{"compound": "gas-phase reaction Ga(acac)3 + H2O → Ga(OH)(acac)2 + Hacac", "system": "acac: acetylacetonato", "method": "PBE0-D3(BJ)", "size of the imaginary frequency along the reaction coordinate at the transition state [1/cm]": 637, "transition-state O-H bond length (bond being broken) [angstrom]": 1.180, "transition-state Ga-O bond length (bond being broken) [angstrom]": 2.265, "TS O-H bond distance (bond being made) [angstrom]": 1.230, "TS Ga-O bond distance (bond being made) [angstrom]": 1.973}
{"compound": "H–Si(100)(2×1) with one Si–H bond per dimer atom", "system": "Si atom (in SiH2; bonded to 2 H, and to 2 Si of the surface) of reacted SiH2 (inserted into a surface Si-Si bond), adsorption density 0.85 nm⁻²", "method": "r²SCAN+rVV10", "remark": "other products may be lower", "Si-H bond distance [angstrom]": 1.49, "bond distance r(Si–Si) to the surface [angstrom]": 2.34, "height z (z = 0 at the top heavy atom of the adsorbate-free surface) [angstrom]": 1.5}
{"compound": "OH-terminated α-cristobalite SiO2(101) with 4.9 single Si-OH groups per nm²", "system": "band of the symmetric C-H stretch of CH2 bonded to C and N (the higher in wavenumber of 2 such; one mode per cell) at the reacting site after the step O-H* + Hf(NEtMe)4 → O-Hf(NEtMe)3* + HNEtMe, 1.6 nm² per periodic cell", "method": "r²SCAN+rVV10", "remark": "such values missed their lab check in r2SCAN+rVV10; the product may have lower forms", "harmonic frequency ω [1/cm]": 2968, "anharmonic vibrational frequency in the Morse approximation [1/cm]": 2832, "harmonic wavenumber with deuterium substituted for hydrogen [1/cm]": 2160}
{"compound": "bare Pt(111)", "system": "surface Pt atom (bonded to 9 Pt, and to Si of the adsorbate; 0.2 Å above the adsorbate-free surface's top heavy atom) beside reacted SiMe3Cl (split into C3H9Si (on Pt) and Cl (on Pt)), coverage 0.94 per nm²", "method": "r²SCAN ΔSCF on r²SCAN+rVV10 geometries", "remark": "its lab check passed, but had no case like this; other products may be lower", "E_B(Pt 4f7/2) (E_F = 0, calibrated to one experimental line) [eV]": 71.43, "Pt 4f7/2 chemical shift referenced to the substrate's own Pt 4f7/2 line [eV]": 0.37, "Pt 4f7/2 BE shift from the substrate line (initial-state part only) [eV]": -0.13, "Pt 4f7/2 XPS shift due to final-state effects, measured from the substrate's own peak [eV]": 0.50}
{"compound": "orthorhombic antipolar ZrO2 (space group No. 61, Pbca) containing scandium on 12.5% and tantalum on 12.5% of its cation sites", "system": "fully relaxed, single Zr24Sc4Ta4O64 SQS", "method": "DFT-r2SCAN", "remark": "not checked against measurements", "relative energy with respect to the ferroelectric Pca2_1 phase [meV per formula unit]": -10.1}
{"compound": "bare Ru(0001)", "system": "(1-ethyl-1,4-cyclohexadiene)(ethylbenzene)ruthenium adsorbed on a full inhibitor layer of butylphosphonic acid (bound by BuPO3H2 → PC4H10O3* + ½ H2; 5.7 per nm²), less one molecule per cell,, 1.57 nm² cell", "method": "optB88-vdW//r²SCAN+rVV10", "remark": "not checked against measurements; the reference layer relaxed to a lower form", "adsorption energy of the intact molecule, negative when bound [eV]": -1.01}
{"compound": "MoN", "space_group": "Pnma", "system": "Al on N's site, rich limits set by the pure elements or spontaneous vacancies, ignoring other compounds", "method": "optB86b-vdW on r²SCAN geometries", "remark": "not checked against measurements; the perfect host can distort, which makes this less sure", "defect formation energy of dissolved Al, Mo-rich chemical potentials, bulk Al reference [eV]": 4.81, "defect formation energy of dissolved Al, N-rich chemical potentials, bulk Al reference [eV]": 5.88}
{"compound": "amorphous indium gallium zinc oxide with an atomic ratio of In:Ga:Zn = 2:1:1", "system": "Ga atom (with a share of the trapped electrons; neighbours O at 1.89, 1.93, 2.01 and 2.31 Å; nearest metal Zn at 2.73 Å; 1.78 Å from the defect) at an O vacancy (charge 0; the missing O was bonded to 1 In, 1 Ga and 2 Zn; nearest metals In at 1.5 Å, Ga at 1.8 Å, Zn at 1.8 Å, Zn at 2.8 Å and Ga at 3.7 Å)", "method": "HSE06 on r²SCAN geometries", "remark": "such values missed their lab check; a learned potential made the glass", "C_Q(⁷¹Ga) [MHz]": 19.3, "asymmetry parameter of the nuclear quadrupole interaction": 0.63}
{"compound": "bare W(110)", "system": "reaction Hf(NMe2)4 → C8H23HfN4* + H* (by C-H scission; Hf(NMe2)4 = tetrakis(dimethylamido)hafnium) at a full inhibitor layer of 1,3-dimethylimidazol-2-ylidene (bound by IMe → C5H7N2* + ½ H2; 3.4 per nm²), less one molecule per cell,, 1.48 nm² cell, gas at 10 Pa", "method": "transition-state theory on rev-vdW-DF2//r²SCAN+rVV10", "remark": "not checked against measurements; with estimated vibrations", "Arrhenius E_a of the reaction from the adsorbed state at 250 °C [eV]": 0.53, "log10 of the rate constant from the adsorbed state in s⁻¹ at 250 °C": 3.4, "log k_b (base 10, backward reaction, s⁻¹) at 250 °C": 4.2, "log10 of the reaction probability per surface collision at 250 °C": -8.5}
{"compound": "bare Ta(110)", "system": "aniline adsorbed, 1.23 nm² cell", "method": "transition-state theory on r²SCAN+rVV10", "Arrhenius activation energy E_a,des for desorption of the intact molecule, T = 250 °C [eV]": 3.97, "log₁₀ of the Arrhenius prefactor for desorption of the intact molecule, in s⁻¹, at 250 °C": 19.5, "log10 of the molecular desorption rate constant in s⁻¹ at 150 °C": -27.8, "log10 of the molecular desorption rate constant in s⁻¹ at 250 °C": -18.8, "log10 of the molecular desorption rate constant in s⁻¹ at 350 °C": -12.6, "log10 of the molecular desorption rate constant in s⁻¹ at 450 °C": -8.2}
{"compound": "InGaZnO4 quenched into the amorphous state at 3 K ps⁻¹", "system": "O atom (bonded to 2 In and 1 Ga; 2.89 Å from the defect) at an O vacancy (charge +2; the missing O was bonded to 2 In, 1 Ga and 1 Zn; nearest metals In at 2.4 Å, In at 2.5 Å, Zn at 2.5 Å, Ga at 2.9 Å and Ga at 3.4 Å)", "method": "DFT-r2SCAN", "remark": "not checked against measurements; a learned potential made the glass; without the cell's charged background, about 0.2 eV higher per unit of positive charge; with the core hole its sign may differ", "initial-state O 1s core-level binding energy shift relative to the O average in the defect-free film [eV]": -0.11, "initial-state contribution to the O 1s binding energy shift, referenced to the same atom with no defect present [eV]": 0.32}
{"compound": "hydrogenated amorphous carbon (a-C:H, 36 at.% H, C96H54 cell)", "system": "one NH3 molecule, at one supercell's bottleneck, with a closest H–H contact of 1.65 Å and its centre 1.77 Å from the nearest atom of the empty host", "method": "r²SCAN+rVV10", "remark": "the glass is a bond-switching model; for the intact gas, which may also react with the glass", "hopping distance for the barrier crossing [angstrom]": 4.3, "maximum net displacement of a glass atom in the jump over the barrier [angstrom]": 0.4, "diffusion barrier of that individual hop from its less stable site, with coarser settings [eV]": 1.08, "diffusion barrier of that individual hop from its more stable site, with coarser settings [eV]": 1.10}
{"compound": "amorphous Si3N4 with 4.3×10¹⁴ cm⁻² NH2 and 4.3×10¹⁴ cm⁻² NH", "system": "reaction N-H* + Hf(MeCp)2Me(OMe) → N-Hf(MeCp)2Me* + MeOH (Hf(MeCp)2Me(OMe) = methoxo(methyl)bis(methylcyclopentadienyl)hafnium) at a full inhibitor layer of butanal (bound by butanal → C4H8O*; 0.9 per nm²), in-plane cell area 1.16 nm²", "method": "r²SCAN+rVV10", "remark": "not checked against measurements; its edge-sharing tetrahedra may be unusually reactive; one patch of a glass that a learned potential made; the slab has a lower form", "transition-state energy relative to the separated reactants [eV]": 0.15, "E_TS − E_IS, with the adsorbed state as initial state (IS) [eV]": 1.23, "increase in TS energy caused by the inhibitor, relative to the uninhibited surface, each at its best site [eV]": 0.24, "adsorbed-product state energy with respect to the isolated reactants [eV]": -0.44, "overall energy change of reaction from isolated reactants to isolated products [eV]": 0.12}
{"compound": "WSi2", "system": "[1-11] step on the (110) surface, C11b structure, unreconstructed, one layer high, from the vicinal (2 1 -1) surface with terraces 5.9 Å wide, lowest-energy edge termination in PBEsol at midway chemical potentials, whose least coordinated atom is Si with 5 neighbours, stoichiometric, for the W atom with 7 neighbours within 3.13 Å", "method": "DFT-PBEsol", "outward relaxation perpendicular to the vicinal surface relative to the bulk-terminated position [angstrom]": -0.15, "mean signed deviation of bond lengths from their bulk values [%]": -2.4, "mean energy of the filled d states (E_F set to zero) [eV]": -2.34}
{"compound": "interstitial Cl in a stack of amorphous SiO2 between Ru(0001) electrodes with 1.1 more O per nm²", "system": "1.9 Å from the electrode's outer plane at interface 1, 10.5×10¹³ per cm²", "method": "DFT-r2SCAN", "remark": "one site in one model; not checked against measurements", "ΔE_f at the gate-electrode Fermi level, Cl2 molecules as reference [eV]": -2.76}
{"compound": "fluorinated α-phase Al2O3(0001) with 10.2 F per square nanometre", "system": "reaction Al* + 3 F* + HCOOH(g) → Al vacancy + AlF2(HCOO)(g) + HF(g) at a top Al atom (originally bonded to 3 F and 3 O), on a reconstructed surface, cell area 1.37 nm²", "method": "RPBE//r²SCAN+rVV10", "remark": "r2SCAN+rVV10 missed its lab check on which materials etch; the starting site has a lower form; the surface has many rebuilt forms, and lower ones may exist", "overall ΔE per removed atom [eV]": 2.67}
{"compound": "reaction Ru(CH3C(O)CC(CH3)O)(acac)* → Ru(acac)* + CH3C(O)CC(CH3)O* on Al-terminated RuAl(100)", "system": "acac: acetylacetonate", "method": "harmonic transition-state theory on rev-vdW-DF2", "remark": "this method missed its lab check on barriers; the barrier may be far too high, as the path may not begin at the reactant's lowest pose", "lg(k_fwd/s⁻¹) at 200 °C": -13.0, "lg(k_fwd/s⁻¹) at 300 °C": -8.2, "lg(k_fwd/s⁻¹) at 400 °C": -4.8, "log₁₀(k_−1/s⁻¹), reverse step, per site with θ = 1 for each reacting adsorbate, T = 300 °C": -4.9}
{"compound": "wurtzite-structure AlN containing 8.33 at.% indium and 8.33 at.% yttrium relative to total cations", "system": "fully relaxed, single Al40In4Y4N48 SQS", "method": "DFT-HSE06", "remark": "this method missed its lab check", "theoretical electronic band gap (counting any defect levels) [eV]": 4.34}
{"compound": "Si-doped InP (F-43m, 6.25% of In sites substituted, 1.2×10²¹ cm⁻³)", "system": "neutral dopants in a periodic supercell, lattice constants fixed at the undoped r2SCAN+rVV10 values, without SOC", "method": "HSE06 on r²SCAN geometries", "remark": "not checked against measurements", "dopant scattering strength for electrons 0.81 eV from the band edge at scattering vector 1.07 Å⁻¹, as rms matrix element times cell volume [eV Å³]": 54}
{"compound": "wurtzite BeO", "space_group": "P63mc", "system": "In on Be's site", "method": "DFT-HSE06", "remark": "the host's gap may be too narrow; this method missed its lab check", "(1+/0) charge transition level above the VBM [eV]": 6.38, "(1+/0) charge transition level below the CBM [eV]": 3.18, "(0/1-) charge transition level above the VBM [eV]": 6.67, "(0/1-) charge transition level below the CBM [eV]": 2.90, "(1-/3-) charge transition level above the VBM [eV]": 8.96, "(1-/3-) charge transition level below the CBM [eV]": 0.61}
{"compound": "C adlayer on the Ir(111) surface", "system": "slab cell with a surface area of 1.03 nm²", "method": "rev-vdW-DF2", "mean formation energy per adsorbate at 1.0 per nm², against CH4(g) and H2(g) [eV]": 1.38, "mean formation energy per adsorbate at 3.9 per nm², against CH4(g) and H2(g) [eV]": 1.53, "mean formation energy per adsorbate at 5.8 per nm², against CH4(g) and H2(g) [eV]": 1.76, "mean formation energy per adsorbate at 6.8 per nm², against CH4(g) and H2(g) [eV]": 1.87, "mean formation energy per adsorbate at 7.8 per nm², against CH4(g) and H2(g) [eV]": 2.01, "mean formation energy per adsorbate at 9.7 per nm², against CH4(g) and H2(g) [eV]": 2.28}
{"compound": "the reaction Al(CH3CH(CH2)CH3)3F* → Al(CH3CH(CH2)CH3)3* + F* on Al-terminated γ-TiAl(110)", "method": "RPBE//rev-vdW-DF2", "remark": "this method puts whole depositions too far uphill", "ΔE_rxn (species adsorbed separately) [eV]": 0.81}
{"compound": "Ta2O5 in the amorphous state", "system": "reaction Ta-O + H2O → Ta-OH + H-O of one molecule with one Ta-O bond, at the saddle point, for one site chosen for a low-lying TS (bond length 2.06 Å, attacked Ta neighbors: 5 O, leaving O neighbors: 2 Ta, Ta–O–Ta angle: 139°)", "method": "r²SCAN+rVV10", "remark": "a learned potential made the glass; other bonds change too; the attacked bond doesn't fully break", "imaginary frequency (rest of the glass fixed) [1/cm]": 274, "r(Ta_attacked–O_leaving) [angstrom]": 2.28, "separation between the Ta under attack and the incoming molecule's O [angstrom]": 2.49, "r(O_mol···H_transferred) [angstrom]": 1.29, "d(O_leaving–H_transferred) [angstrom]": 1.13}
{"compound": "Au6 cluster on defective freestanding 1L-MoS2, with 1 of every 16 top-face S atoms missing", "system": "putative global minimum, unreacted with the surface", "method": "r²SCAN+rVV10", "remark": "this method missed its lab check", "energy per atom relative to the bulk metal [eV]": 1.10, "per-atom atomization energy of the supported cluster, to free atoms and the bare surface [eV]": 2.72}
{"compound": "Fd-3m silicon host with gallium impurities at 3.12% occupancy of the Si site (1.5×10²¹ cm⁻³)", "system": "neutral dopants in a periodic supercell, undoped r2SCAN lattice parameters, without SOC", "method": "TASK on r²SCAN geometries", "remark": "the same calculation in HSE06 missed its lab check", "optical effective mass of the undoped host at the same hole concentration in the rigid-band approximation [m_0]": 0.362, "bare plasma frequency ω_p of the pristine host under rigid-band p-type doping to the same carrier density [eV]": 2.43}
{"compound": "CuAl2", "space_group": "I4/mcm", "system": "W on Al's site", "method": "RPBE on r²SCAN geometries", "remark": "not checked against measurements", "dissolution energy of W with elemental bulk W and Al as reference states [eV]": 1.37}
{"compound": "α-GaN", "system": "Si incorporated on the N sublattice, q = 0, point group Cs, approximately C_3v", "method": "HSE06 at r²SCAN's lattice", "⟨d(Si–Ga)⟩ over 4 Ga neighbors of the defect Si [angstrom]": 2.243}
{"compound": "gaseous OsCp⁻", "system": "triplet, anion of: (cyclopentadienyl)osmium", "method": "ωB97X-D3(BJ)", "remark": "a ground state's spin is unsure", "Os partial atomic charge (Hirshfeld) [e]": -0.43, "sum of Hirshfeld atomic charges over the C5H5 ligand [e]": -0.57, "Hirshfeld atomic spin population of osmium": 1.73, "total Hirshfeld spin population of the C5H5 fragment": 0.27}
{"compound": "HF on the Al/Rh-terminated (110) surface of RhAl", "method": "rev-vdW-DF2", "F–H bond distance in the adsorbate [angstrom]": 0.95}
{"compound": "atomic oxygen adsorbate on unpassivated MgO(100)", "system": "0.71/nm² coverage", "method": "r²SCAN+rVV10", "q_ads (Bader, net) [e]": -0.79, "vacuum-level change caused by the adsorbate [eV]": 0.26, "size of the Hirshfeld-partitioned spin moment on the adsorbed species [μB]": 0.00}
{"compound": "Pca2₁ Hf0.5Zr0.5O2 with 12.5% Dy on cation sites, compensated by vacancies on 3.12% of O sites", "system": "0 GPa, one Hf14Zr14Dy4O62 quasirandom supercell, spatially uniform +P to −P switching, cross-plane oxygen motion through Pbcm", "method": "DFT-r2SCAN", "remark": "not checked against measurements", "ferroelectric switching barrier [meV per formula unit]": 174.3, "ΔE between final and initial polarization states, E_final − E_initial, with dopants kept on their original sites [meV per formula unit]": 24.2, "P_s along c (ΔP/2) [μC/cm²]": 70.5}
{"compound": "aqueous cleavage of the Si-N bond of Si(NH2)2-NH in the ring Si(NH2)2NH(SiH2NH)2 (a cluster model of silicon nitride) by HF with H3O⁺", "system": "associative mechanism, 3 additional explicit waters, preformed etchant complex at 1 mol/L", "method": "ωB97M-V/C-PCM//B3LYP-D4", "remark": "this method missed its lab check", "Gibbs free energy change for forming the third intermediate (adduct) from the isolated reactants at 25 °C [kJ/mol]": -91.4, "ΔG(isolated reactants → TS4 with 2 H transfers) at 25 °C [kJ/mol]": -62.5, "ΔG of adduct intermediate IM4 with respect to the separate reactants at 25 °C [kJ/mol]": -136.2, "Gibbs energy change from the separated reactants to the fifth transition state (Si–N bond rupture) at 25 °C [kJ/mol]": -109.5, "product-complex free energy at 25 °C, referenced to the free reactants [kJ/mol]": -187.7}